Computed values

## tungsten, -0.75% isotropic strain within the (110) plane
PET-MAD-S 1.6 (machine-learned potential) results
E(ε) − E(0): 2.627 meV per atom
half-trace of the in-plane stress tensor (compression negative): -3.474 GPa

## alpha-sodium disulfide, ε_[11-20] = +1%, uniaxial
PBE results
remark: doubtful: it includes the strain energy of another functional's geometry
E(ε) − E(0): -0.306 meV per atom

## Al4AsSb3 (R3m), +3% isotropic strain within the (0001) plane
PET-OMat-S+D3(BJ) (machine-learned potential) results
E(ε) − E(0): 17.80 meV per atom
half-trace of the in-plane stress tensor (compression negative): 3.291 GPa

## hafnium oxide (Pca2_1), -1% isotropic strain within the (001) plane
PET-MAD-S 1.6 (machine-learned potential) results
E(ε) − E(0): 3.420 meV per atom
half-trace of the in-plane stress tensor (compression negative): -5.000 GPa

## GeSi2 (C2/m), +1.5% isotropic strain within the (001) plane
PBEsol results
E(ε) − E(0): 4.979 meV per atom
half-trace of the in-plane stress tensor (compression negative): 2.508 GPa

## Sn2Sb2Te5 (R3m), -1% biaxial strain in the (0001) plane
LDA results
E(ε) − E(0): 1.478 meV per atom
half-trace of the in-plane stress tensor (compression negative): -0.743 GPa

## AlN2Sc (C2/m), +3% isotropic strain within the (001) plane
LDA results
E(ε) − E(0): 24.28 meV per atom
half-trace of the in-plane stress tensor (compression negative): 12.72 GPa

## C5Ge3Si8 (Cm), ε_[001] = -2.4%, uniaxial
PET-OMat-S (machine-learned potential) results
E(ε) − E(0): 5.428 meV per atom
uniaxial stress (tension positive): -5.221 GPa

## InLa2O6Sc (P2_1/c), strained +3.38% in shear between [010] and [001]
PBE results
E(ε) − E(0): 3.179 meV per atom
shear stress: 2.151 GPa

## ZrPtS4 (P2/m), -1% biaxial strain in the (100) plane
PET-MAD-S 1.6+D3(BJ) (machine-learned potential) results
E(ε) − E(0): 1.664 meV per atom
half-trace of the in-plane stress tensor (compression negative): -1.339 GPa

## F3Nb2O2 (C2/c), ε_biax = +3% in the (001) plane, all other strains zero
PBE results
E(ε) − E(0): 17.58 meV per atom
half-trace of the in-plane stress tensor (compression negative): 6.768 GPa

## As3Cd2I (C2/c), +1.5% isotropic strain within the (001) plane
PET-OMat-S (machine-learned potential) results
E(ε) − E(0): 2.709 meV per atom
half-trace of the in-plane stress tensor (compression negative): 1.014 GPa

## WGeSi (Cmmm), +2.4% biaxial strain in the (001) plane, other dimensions held
SevenNet-l3i5 (machine-learned potential) results
E(ε) − E(0): 24.61 meV per atom
half-trace of the in-plane stress tensor (compression negative): 10.33 GPa

## HfO6Zr2 (C2), +2.4% strain along [100], no Poisson relaxation
PET-OMat-S (machine-learned potential) results
E(ε) − E(0): 3.527 meV per atom
uniaxial stress (tension positive): 1.950 GPa

## GeSi (Amm2), +2.4% isotropic strain within the (100) plane
r²SCAN results
E(ε) − E(0): 14.89 meV per atom
half-trace of the in-plane stress tensor (compression negative): 4.413 GPa

## hexabromodisilane (C2/m), strained +3.38% in shear between [100] and [010]
rev-vdW-DF2 results
E(ε) − E(0): 0.801 meV per atom
shear stress: 0.230 GPa

## ZrTiS2Se2, sheet, +2% uniaxial strain in its plane, at right angles to a shortest lattice vector
PBEsol results
E(ε) − E(0): 3.156 meV per atom
uniaxial stress (tension positive): 1.409 N/m

## InN4ScY2 (R3m), -3% isotropic strain within the (0001) plane
PET-OMat-S (machine-learned potential) results
E(ε) − E(0): 29.57 meV per atom
half-trace of the in-plane stress tensor (compression negative): -12.30 GPa

## BRe3 (Cmcm), ε_[100] = -0.8%, uniaxial
PBE results
remark: doubtful
E(ε) − E(0): 1.057 meV per atom

## SeTeW, 2D form, under an in-plane biaxial strain of +1.5%
r²SCAN results
E(ε) − E(0): 6.081 meV per atom
average in-plane stress σ2D (+ tensile, − compressive): 1.854 N/m

## SiSnTe (P4/nmm), ε_biax = +2.4% in the (001) plane, all other strains zero
r2SCAN+rVV10 results
remark: doubtful
E(ε) − E(0): 13.28 meV per atom

## GaInSe2 (I222), ε_biax = +3.6% in the (001) plane, all other strains zero
PBEsol results
E(ε) − E(0): 14.34 meV per atom
half-trace of the in-plane stress tensor (compression negative): 2.582 GPa

## LaYN2 (C2/m), +2.25% shear strain between [010] and [001]
PBE results
E(ε) − E(0): 2.265 meV per atom
shear stress: 1.920 GPa

## PbZrO3 (Amm2), -1.5% biaxial strain in the (100) plane
RPBE results
E(ε) − E(0): 4.709 meV per atom
half-trace of the in-plane stress tensor (compression negative): -3.044 GPa